With r2SCAN, we obtain for barium zinc nickel oxide (Ba₂ZnNiO₅) (Amm2) an enthalpy of formation of -2.02 eV atom⁻¹.